First-principles data

| formula | space group | system | functional | remark | result |
|---|---|---|---|---|---|
| trigonal BaMgO₂ | P3₁21 | - | DFT-HSE06 | - | lattice thermal conductivity along the a axis at 300 K from the Boltzmann transport equation with HSE06 3.91 W m-1 K-1; lattice thermal conductivity along the b axis at 300 K from the Boltzmann transport equation with HSE06 3.91 W m-1 K-1; lattice thermal conductivity along the c axis at 300 K (BTE, HSE06) 4.03 W m-1 K-1; Λ50 at 300 K (phonon BTE, HSE06) 65.4 nm; average lattice thermal conductivity without isotope scattering at 300 K from the Boltzmann transport equation using HSE06 3.97 W m-1 K-1; Γ_4ph/Γ_total of heat-carrying modes (300 K, BTE, HSE06) 7.1 % |
| Sr3Mo2O9 | C2/c | - | DFT-HSE06 | - | calculated direct band gap 4.03 eV; calculated E_gap with SO coupling 4.02 eV; D_calc 5.40 g/cm^3; E_compound − E_competing phases 52 meV atom⁻¹ |
| SrAu2GeSe4 | I222 | - | r2SCAN+rVV10 | - | D_calc 6.84 g/cm^3; E_compound − E_competing phases 33 meV atom⁻¹; atomization energy per atom 3.76 eV atom⁻¹ |
| cubic Ca₃ZnO | Pm-3m | - | time-dependent r2SCAN | - | position of the main maximum of −Im(1/ε) in TD-DFT 11.8 eV |
| Nb7Mo2 | Immm | (211) surface | DFT-r2SCAN | - | E_surf 2.62 J/m² |
| tetragonal Cd₄BeIn₂Te₈ | I-4m2 | - | DFT-HSE06 | - | calculated direct band gap 1.50 eV |
| tetragonal Cd₅Ga₂Se₈ | I-4m2 | - | perturbation theory (r2SCAN) | - | high-frequency dielectric constant used as input to AMSET 6.6 |
| trigonal MgBe₂As₂ | P-3m1 | gap: HSE06, wavelength: 365, pitch: 164, height: 292 | an index that was given by hand | with an index that was given by hand | flat-lens zone efficiency η under 365 nm illumination 19.9 %; film refractive index at 365 nm 4.30; film k at 365 nm 0.32 |
| orthorhombic Sr₃P₄ | Fdd2 | - | DFT-HSE06 | - | calculated direct band gap 1.69 eV |
| monoclinic Zn₂CoTa₂O₈ | C2/c | - | DFT-HSE06 | - | calculated direct band gap 4.29 eV |
| orthorhombic ScB₃O₆ | Ibam | temperature: 300 | DFT-r2SCAN | - | highest principal lattice thermal conductivity (LTC) at 300 K from an r2SCAN phonon BTE calculation 9.85 W m-1 K-1; κL (avg., isotopically pure, 300 K, r2SCAN-BTE) 7.34 W m-1 K-1; four-phonon scattering fraction for heat-carrying modes at 300 K from the Boltzmann transport equation with r2SCAN 9.2 %; r2SCAN BTE mean free path Λ50 at 50% thermal conductivity accumulation at 300 K 16.7 nm; κph,a (300 K, r2SCAN BTE) 6.24 W m-1 K-1; lattice thermal conductivity along the b axis at 300 K (BTE, r2SCAN) 5.49 W m-1 K-1 |
| Ba2ZnP2 | Ibam | - | Boltzmann equation in r2SCAN+rVV10 | - | Wigner coherence term as a fraction of the total lattice thermal conductivity at 300 K (r2SCAN, Boltzmann transport) 5.51 %; max-to-min anisotropy ratio of the phonon thermal conductivity at 300 K from r²SCAN BTE calculations 1.53; lowest directional κL at 300 K (r2SCAN, phonon BTE) 1.73 W m-1 K-1; ⟨Γ/ω⟩ (phonon BTE, r2SCAN, 300 K) 2.61 %; direction-averaged lattice thermal conductivity κL at 300 K from dispersion-corrected r2SCAN 2.19 W m-1 K-1 |
| rhombohedral Ti₇Al₆(11-20) surface | R-3m | - | DFT-r2SCAN | - | E_vac − EF 4.35 eV |
| orthorhombic Tm₂S₃ | Pnma | - | r2SCAN+rVV10 | 4f moments left out | magnetization M 0.00 μB per atom |
| BiPd2O4 | P-1 | - | Meep, on r2SCAN | - | contrast for dense lines and spaces on the mask 95.9 %; mask's best-focus shift between two pitches 6.9 nm |
| BaCrF7 | P21/c | - | DFT-HSE06 | - | calculated direct band gap 2.10 eV |